DFT results

According to HSE06+D3(BJ), Ti2Pt2SSe7 [P3m1] (remark: doubtful: the average over energy may be far from the value at the Fermi level itself, and can even change the other way) has a density of states N(E) averaged over approximately EF ± 0.4 eV of 0.170 states/eV per atom. At the DFT-r2SCAN level, CoNi4 [R-3m, #166] shows a density of states N(E) averaged over approximately EF ± 0.4 eV of 1.091 states/eV per atom, a spin polarisation of the electronic states near the Fermi level of -74.68 % and a maximum local spin moment of 1.893 μ_B. At the ωB97X level, Ti4FeRu3Al8 [P-43m, #215] (remark: doubtful: it includes the strain energy of another functional's geometry) shows a mixing energy relative to TiRuAl2 and TiFeAl2 in the F-43m structure of 1.559 meV/atom. At the DFT-HSE06 level, the (001) surface of LaNiGe2 [Pnma] (10.5 Å film) (remark: doubtful: it includes the strain energy of another functional's geometry) shows a specific surface energy of 1.25 J/m2. At the r2SCAN+rVV10 level, the (110) surface of MnCoO4 [Imma] (4.0 Å film) (remark: doubtful: the run may have ended in a false, metastable or unconverged electronic or spin state) shows a maximum local spin moment of 2.390 μ_B. At the MS1 level, the (10-10) surface of TiPo [P63/mmc] (12.9 Å film) (remark: doubtful: it includes the strain energy of another functional's geometry) shows a specific surface energy of 0.10 J/m2. At the HSE03 level, Bi(Ta) in TaSi4C5 [P3m1, #156] (1 out of 4) shows a density of states N(E) averaged over approximately EF ± 0.4 eV of 0.135 states/eV per atom. According to DFT-r2SCAN, neutral V(Rh) (next to 6 Rh and 8 Sc) in Sc4Rh5In [P4/mmm, #123] (40 atoms/cell) has a mean outward relaxation of the nearest neighbours around the defect of 0.000 Å and a largest displacement magnitude among host-lattice atoms of 0.049 Å. At the DFT-r2SCAN level, Al(Si) in epsilon-FeSi [P2_13, #198] (1 out of 16) (remark: doubtful: the moment doesn't fit the electron count, so bands are partly filled on this k-mesh) shows a net magnetic moment of the simulation cell (spin only) of 17.96 μ_B and a maximum local spin moment of 1.408 μ_B. At the PBEsol+DMFT level, Ga substituting for Mn in CaMn2Bi2 [P-3m1] (1 in 12) shows a largest long-lived d-shell local moment in the paramagnetic state of 4.763 μ_B and a maximum short-time (τ = 0) d-shell moment of 4.789 μ_B. According to DFT-r2SCAN, the Ta5W6Mo(001) surface [Immm, #71] (thickness t = 20.3 Å) has a work function of 4.81 eV. At the r2SCAN+rVV10 level, In15Ga9Te12AsSe11 [P31m, #157] (remark: doubtful: the moment doesn't fit the electron count, so bands are partly filled on this k-mesh) shows a maximum local spin moment of 0.124 μ_B. At the PET-MAD-S 1.6 (machine-learned potential) level, a neutral P vacancy (site 1 of 3) in Ca2Cu6P5 [I4/mmm] (26-atom cell, from the pure elements) shows an energy of formation of 1.56 eV. According to DFT-HSE06, the (100) surface of FeIr2Rh [I4/mmm] (7.6 Å film) has a net spin moment of 1.18 μ_B/atom. According to DFT-r2SCAN, neutral V(Al) (site 1 of 2) in Ag2Al [Cm, #8] (Al-rich case, periodic cell with 36 atoms) has an energy of formation of 0.84 eV. According to DFT-r2SCAN, a vanadium substitutional on Ta (13-fold site) in a sheet of Ta2S (with 12.5% vanadium) (remark: doubtful: the moment doesn't fit the electron count, so bands are partly filled on this k-mesh) has a net magnetic moment of the simulation cell (spin only) of 1.52 μ_B and a maximum local spin moment of 1.494 μ_B.